Calculated properties

We ran DFT-PBEsol on ordered Ge0.625Si0.375 (R3m, no. 160) (ε_[11-20] = +1.2%, uniaxial) and found that its E_strained − E_unstrained is 1.330 meV/atom and its uniaxial stress (tension positive) is 1.631 GPa.
We ran EDIP (force field) on 2H-carborundum (+6.75% shear deformation between [11-20] and [1-100]) and found that its E_strained − E_unstrained is 22.08 meV/atom and its shearing stress (τ) is 9.764 GPa.
We ran DFT-r2SCAN on Mg2La2Pd (I4/mmm, no. 139) ((001) biaxial strain, ε∥ = +3%, ε⊥ = 0) and found that its E_strained − E_unstrained is 13.99 meV/atom and its average in-plane stress (tensile positive) is 2.657 GPa.
We ran DFT-r2SCAN on YScIn2N4 (P4/mmm, no. 123) (biaxially strained by +2.4% in the (001) plane) and found that its E_strained − E_unstrained is 14.44 meV/atom and its average in-plane stress (tensile positive) is 7.030 GPa.
We ran DFT (LDA) on ordered Sc0.5Al0.5N (R3m, no. 160) ((0001) biaxial strain, ε∥ = +3%, ε⊥ = 0) and found that its E_strained − E_unstrained is 24.75 meV/atom and its average in-plane stress (tensile positive) is 10.89 GPa.
We ran DFT-PBEsol on alpha-gallium sesquioxide (R-3c, no. 167) ((10-10) biaxial strain, ε∥ = -3.6%, ε⊥ = 0) and found that its E_strained − E_unstrained is 42.56 meV/atom and its average in-plane stress (tensile positive) is -21.14 GPa.
When Ba2ZrPbO6 (Fm-3m, no. 225) (ε_[111] = +1%, uniaxial) is calculated with PET-MAD-S 1.6 (machine-learned potential), the E_strained − E_unstrained is 0.907 meV/atom and the uniaxial stress (tension positive) is 1.902 GPa.
When ordered Cd0.125Zn0.875Se0.25Te0.75 (Pmm2, no. 25) (biaxially strained by +1.6% in the (010) plane) is calculated with DFT-r2SCAN, the E_strained − E_unstrained is 4.256 meV/atom and the average in-plane stress (tensile positive) is 1.514 GPa.
We ran DFT-r2SCAN on MgGa2Se3Te (P1, no. 1) (ε_[010] = +1.5%, uniaxial) and found that its E_strained − E_unstrained is 0.653 meV/atom and its uniaxial stress (tension positive) is 0.515 GPa.
When spinel cadmium aluminum oxide (+4.5% shear deformation between [110] and [001]) is calculated with DFT-PBEsol, the E_strained − E_unstrained is 6.673 meV/atom and the shearing stress (τ) is 4.531 GPa.
We ran DFT (LDA) on Ga2Te3 (gallium sesquitelluride) (I4_1md, no. 109) (biaxially strained by -0.75% in the (001) plane) and found that its E_strained − E_unstrained is 0.827 meV/atom and its average in-plane stress (tensile positive) is -0.509 GPa.
We ran DFT-r2SCAN on 2H delafossite copper aluminum dioxide (ε_[1-100] = -1.5%, uniaxial) and found that its E_strained − E_unstrained is 2.242 meV/atom and its uniaxial stress (tension positive) is -4.572 GPa.
We ran DFT (LDA) on ordered Ga0.5Al0.5P0.75Sb0.25 (R3m, no. 160) (+2.25% shear deformation between [0001] and [1-100]) and found that its E_strained − E_unstrained is 1.332 meV/atom and its shearing stress (τ) is 0.879 GPa.
We ran DFT-HSE06 on Sn4SiGe3 (Pmm2) (+4.5% shear strain between [001] and [100]) and found that its E_strained − E_unstrained is 7.579 meV/atom and its shearing stress (τ) is 1.878 GPa.
We ran DFT-r2SCAN on YScInN3 (P3m1) (-2% biaxial strain in the (0001) plane) and found that its E_strained − E_unstrained is 14.61 meV/atom and its average in-plane stress (tensile positive) is -9.092 GPa.
When Al2Te5 (Cmc2_1, no. 36) (biaxially strained by -1% in the (001) plane) is calculated with rVV10, the E_strained − E_unstrained is 1.145 meV/atom and the average in-plane stress (tensile positive) is -0.557 GPa.
We ran mBEEF on ordered Ba0.75Ca0.25Te (Cmmm, no. 65) (biaxially strained by +2% in the (001) plane) and found that its E_strained − E_unstrained is 5.590 meV/atom and its average in-plane stress (tensile positive) is 1.099 GPa.
When HfS3 (hafnium trisulphide) (P2_1/m, no. 11) (+3% strain along the [100] axis, no transverse cell relaxation) is calculated with PET-OMat-S+D3(BJ) (machine-learned potential), the E_strained − E_unstrained is 6.104 meV/atom and the uniaxial stress (tension positive) is 3.116 GPa.
When ordered PbSnS0.5Se1.5 (Pmm2, no. 25) (ε_[010] = -0.75%, uniaxial) is calculated with WC, the E_strained − E_unstrained is 0.678 meV/atom and the uniaxial stress (tension positive) is -1.119 GPa.
When ordered W0.25Mo0.75S2 (P-6m2, no. 187) (+3.38% shear deformation between [1-100] and [0001]) is calculated with vdW-DF3-opt1, the E_strained − E_unstrained is 1.057 meV/atom and the shearing stress (τ) is 0.538 GPa.
When ordered Ta0.5Nb0.5As2 (Cm, no. 8) (ε_[001] = +1.5%, uniaxial) is calculated with MACE-MPA-0 (machine-learned potential), the E_strained − E_unstrained is 2.323 meV/atom and the uniaxial stress (tension positive) is 2.757 GPa.
When lime (CaO) (+3% shear deformation between [110] and [001]) is calculated with PET-OMAD-S (machine-learned potential), the E_strained − E_unstrained is 2.809 meV/atom and the shearing stress (τ) is 2.233 GPa.
When MgBi2HfO6 (R3, no. 146) (+1.5% shear deformation between [11-20] and [0001]) is calculated with MS0, the E_strained − E_unstrained is 0.544 meV/atom and the shearing stress (τ) is 0.621 GPa.
We ran DFT-r2SCAN on MgSiO3 (magnesium metasilicate) (C2/m, no. 12) (biaxially strained by +0.8% in the (001) plane) and found that its E_strained − E_unstrained is 1.066 meV/atom and its average in-plane stress (tensile positive) is 2.544 GPa.